Calculations on Cl_i diffusion in cubic titanium carbide TiC (#225) (at rest Cl takes a site of C and pushes that atom out, at the highest saddle for diffusion in three dimensions, Cl next to 4 Ti and 2 C, host C displaced off the lattice sites) with r2SCAN meta-GGA yield a nearest Cl–Ti separation of 2.08 angstrom, a nearest Cl–C separation of 2.59 angstrom, a Cl–vacancy distance (vacancy on the nearest ideal C site) of 1.51 angstrom and a Cl hop length of 3.04 angstrom.